Computed values

## Bi4O7 (No. 2)
r²SCAN+rVV10 results
total magnetic moment per atom: 0.00 μB per atom

## SrPdAl4 (No. 51)
DFT-r2SCAN results
total magnetic moment per atom: 0.00 μB per atom

## Pr4IrAl (No. 216)
DFT-r2SCAN results
remark: 4f moments left out
total magnetic moment per atom: 0.00 μB per atom

## Ca2SnSiAs4 (I-4)
r²SCAN+rVV10 results
total magnetic moment per atom: 0.00 μB per atom